Calculated properties

Crystal & System & Method & Result \\
\hline
(Mg, Hf)-codoped w-AlN with Mg on 8.33% and Hf on 8.33% of cation sites & (0001) film at 0% biaxial strain, one quasi-random Al40Mg4Hf4N48 cell & r2SCAN+rVV10 & mean Z* of N normal to the c axis -2.58 e; mean Born effective charge of nitrogen parallel to the c axis -2.78 e \\
(Zn, Ti)-codoped w-AlN with Zn on 8.33% and Ti on 8.33% of cation sites & (0001) film at +2% biaxial strain, one quasi-random Al40Zn4Ti4N48 cell & r2SCAN+rVV10 & mean Z* of N normal to the c axis -2.60 e; mean Born effective charge of nitrogen parallel to the c axis -2.84 e \\
(Li, P)-codoped w-GaN with Li on 12.5% and P on 12.5% of cation sites & stress-free, one quasi-random Ga36Li6P6N48 cell & r2SCAN+rVV10 & mean Z* of N normal to the c axis -2.54 e; mean Born effective charge of nitrogen parallel to the c axis -2.63 e \\
(Mg, Si)-codoped w-GaN with Mg on 8.33% and Si on 8.33% of cation sites & (0001) film at -2% biaxial strain, one quasi-random Ga40Mg4Si4N48 cell & r2SCAN+rVV10 & mean Z* of N normal to the c axis -2.59 e; mean Born effective charge of nitrogen parallel to the c axis -2.73 e \\
w-Al$_{0.67}$Sc$_{0.33}$N:(Si,C) with Si substituting 2.08% of cations and C substituting 2.08% of anions & stress-free, one quasi-random Al31Sc16SiCN47 cell & r2SCAN+rVV10 & mean Z* of N normal to the c axis -2.77 e; mean Born effective charge of nitrogen parallel to the c axis -2.93 e; mean Z* of C normal to the c axis -2.83 e; mean Born effective charge of carbon parallel to the c axis -3.34 e \\
(Zn, Si)-codoped w-AlN with Zn on 16.7% and Si on 16.7% of cation sites & (0001) film at 0% biaxial strain, one quasi-random Al32Zn8Si8N48 cell & r2SCAN+rVV10 & mean Z* of N normal to the c axis -2.54 e; mean Born effective charge of nitrogen parallel to the c axis -2.68 e \\
(Li, Hf)-codoped w-AlN with Li on 8.33% and Hf on 16.7% of cation sites & stress-free, one quasi-random Al36Hf8Li4N48 cell & r2SCAN+rVV10 & mean Z* of N normal to the c axis -2.63 e; mean Born effective charge of nitrogen parallel to the c axis -2.82 e \\
wurtzite Al$_{0.75}$Sc$_{0.25}$N with 8.33% B on the cation sublattice & (0001) film at +2% biaxial strain, one quasi-random Al32Sc12B4N48 cell & r2SCAN+rVV10 & mean Z* of N normal to the c axis -2.68 e; mean Born effective charge of nitrogen parallel to the c axis -2.91 e \\
(Ca, Hf)-codoped w-AlN with Ca on 4.17% and Hf on 4.17% of cation sites & stress-free, one quasi-random Al44Ca2Hf2N48 cell & r2SCAN+rVV10 & mean Z* of N normal to the c axis -2.57 e; mean Born effective charge of nitrogen parallel to the c axis -2.74 e \\
wurtzite Al$_{0.75}$Sc$_{0.25}$N with 2.08% Y on the cation sublattice & stress-free, one quasi-random Al35Sc12YN48 cell & r2SCAN+rVV10 & mean Z* of N normal to the c axis -2.72 e; mean Born effective charge of nitrogen parallel to the c axis -2.87 e \\
w-Al$_{0.67}$Sc$_{0.33}$N:(Ca,O) with Ca substituting 8.33% of cations and O substituting 8.33% of anions & stress-free, one quasi-random Al28Sc16Ca4N44O4 cell & r2SCAN+rVV10 & mean Z* of N normal to the c axis -2.78 e; mean Born effective charge of nitrogen parallel to the c axis -2.88 e; mean Z* of O normal to the c axis -2.27 e; mean Born effective charge of oxygen parallel to the c axis -2.55 e \\
(Sr, Ti)-codoped w-AlN with Sr on 8.33% and Ti on 8.33% of cation sites & stress-free, one quasi-random Al40Sr4Ti4N48 cell & r2SCAN+rVV10 & mean Z* of N normal to the c axis -2.65 e; mean Born effective charge of nitrogen parallel to the c axis -2.81 e \\
(Zn, Zr)-codoped w-AlN with Zn on 8.33% and Zr on 8.33% of cation sites & (0001) film at +1% biaxial strain, one quasi-random Al40Zn4Zr4N48 cell & r2SCAN+rVV10 & mean Z* of N normal to the c axis -2.62 e; mean Born effective charge of nitrogen parallel to the c axis -2.83 e \\
wurtzite Al$_{0.67}$Sc$_{0.33}$N with 16.7% Ga on the cation sublattice & (0001) film at +2% biaxial strain, one quasi-random Al24Sc16Ga8N48 cell & r2SCAN+rVV10 & mean Z* of N normal to the c axis -2.78 e; mean Born effective charge of nitrogen parallel to the c axis -3.00 e \\
wurtzite AlN with Mg on 8.33% of the cation sites and Ta on 4.17% of the cation sites & stress-free, one quasi-random Al42Mg4Ta2N48 cell & r2SCAN+rVV10 & mean Z* of N normal to the c axis -2.54 e; mean Born effective charge of nitrogen parallel to the c axis -2.71 e \\
Mg-substituted wurtzite Al$_{0.75}$Sc$_{0.25}$N, 6.25% on cation sites, with 2.08% of N sites vacant to compensate & stress-free, one quasi-random Al33Sc12Mg3N47 cell & r2SCAN+rVV10 & mean Z* of N normal to the c axis -2.70 e; mean Born effective charge of nitrogen parallel to the c axis -2.86 e \\
(Mg, Ta)-codoped w-AlN with Mg on 25% and Ta on 12.5% of cation sites & (0001) film at +3% biaxial strain, one quasi-random Al30Mg12Ta6N48 cell & r2SCAN+rVV10 & mean Z* of N normal to the c axis -2.58 e; mean Born effective charge of nitrogen parallel to the c axis -2.87 e \\
(Ga, Y)-codoped w-AlN with Ga on 8.33% and Y on 8.33% of cation sites & stress-free, one quasi-random Al40Ga4Y4N48 cell & r2SCAN+rVV10 & mean Z* of N normal to the c axis -2.62 e; mean Born effective charge of nitrogen parallel to the c axis -2.75 e \\
wurtzite AlN with Li on 2.08% of the cation sites and Hf on 4.17% of the cation sites & stress-free, one quasi-random Al45Hf2LiN48 cell & r2SCAN+rVV10 & mean Z* of N normal to the c axis -2.55 e; mean Born effective charge of nitrogen parallel to the c axis -2.72 e \\
wurtzite Al$_{0.67}$Sc$_{0.33}$N with 8.33% Ga on the cation sublattice & (0001) film at +3% biaxial strain, one quasi-random Al28Sc16Ga4N48 cell & r2SCAN+rVV10 & mean Z* of N normal to the c axis -2.77 e; mean Born effective charge of nitrogen parallel to the c axis -3.04 e \\
(Mg, Zr)-codoped w-GaN with Mg on 16.7% and Zr on 16.7% of cation sites & (0001) film at 0% biaxial strain, one quasi-random Ga32Mg8Zr8N48 cell & r2SCAN+rVV10 & mean Z* of N normal to the c axis -2.76 e; mean Born effective charge of nitrogen parallel to the c axis -2.92 e \\
(Zn, Ti)-codoped w-GaN with Zn on 8.33% and Ti on 8.33% of cation sites & stress-free, one quasi-random Ga40Zn4Ti4N48 cell & r2SCAN+rVV10 & mean Z* of N normal to the c axis -2.68 e; mean Born effective charge of nitrogen parallel to the c axis -2.87 e \\
(Li, Ta)-codoped w-AlN with Li on 16.7% and Ta on 16.7% of cation sites & stress-free, one quasi-random Al32Li8Ta8N48 cell & r2SCAN+rVV10 & mean Z* of N normal to the c axis -2.62 e; mean Born effective charge of nitrogen parallel to the c axis -2.98 e \\
wurtzite Al0.67Sc0.33N with Y on 16.7% of the cation sites & (0001) film at +2% biaxial strain, one quasi-random Al24Sc16Y8N48 cell & r2SCAN+rVV10 & mean Z* of N normal to the c axis -2.89 e; mean Born effective charge of nitrogen parallel to the c axis -3.12 e \\
(Ca, Zr)-codoped w-AlN with Ca on 8.33% and Zr on 8.33% of cation sites & (0001) film at +3% biaxial strain, one quasi-random Al40Ca4Zr4N48 cell & r2SCAN+rVV10 & mean Z* of N normal to the c axis -2.65 e; mean Born effective charge of nitrogen parallel to the c axis -2.87 e \\
(Mg, Si)-codoped w-AlN with Mg on 16.7% and Si on 16.7% of cation sites & (0001) film at -3% biaxial strain, one quasi-random Al32Mg8Si8N48 cell & r2SCAN+rVV10 & mean Z* of N normal to the c axis -2.51 e; mean Born effective charge of nitrogen parallel to the c axis -2.64 e \\
wurtzite AlN with Ca on 16.7% of the cation sites and Hf on 16.7% of the cation sites & (0001) film at 0% biaxial strain, one quasi-random Al32Ca8Hf8N48 cell & r2SCAN+rVV10 & mean Z* of N normal to the c axis -2.70 e; mean Born effective charge of nitrogen parallel to the c axis -2.83 e \\
wurtzite Al0.67Sc0.33N with La on 8.33% of the cation sites & (0001) film at +1% biaxial strain, one quasi-random Al28Sc16La4N48 cell & r2SCAN+rVV10 & mean Z* of N normal to the c axis -2.89 e; mean Born effective charge of nitrogen parallel to the c axis -3.04 e \\
(Be, Hf)-codoped w-GaN with Be on 12.5% and Hf on 12.5% of cation sites & stress-free, one quasi-random Ga36Be6Hf6N48 cell & r2SCAN+rVV10 & mean Z* of N normal to the c axis -2.67 e; mean Born effective charge of nitrogen parallel to the c axis -2.87 e \\
wurtzite GaN with Ca on 4.17% of the cation sites and Ti on 4.17% of the cation sites & stress-free, one quasi-random Ga44Ca2Ti2N48 cell & r2SCAN+rVV10 & mean Z* of N normal to the c axis -2.67 e; mean Born effective charge of nitrogen parallel to the c axis -2.82 e \\
wurtzite AlN with Mg on 16.7% of the cation sites and Hf on 16.7% of the cation sites & (0001) film at -1% biaxial strain, one quasi-random Al32Mg8Hf8N48 cell & r2SCAN+rVV10 & mean Z* of N normal to the c axis -2.63 e; mean Born effective charge of nitrogen parallel to the c axis -2.81 e \\
wurtzite Al$_{0.67}$Sc$_{0.33}$N:Si with 6.25% cation-site substitution and 2.08% of cation sites vacant for charge compensation & stress-free, one quasi-random Al28Sc16Si3N48 cell & r2SCAN+rVV10 & mean Z* of N normal to the c axis -2.75 e; mean Born effective charge of nitrogen parallel to the c axis -2.91 e \\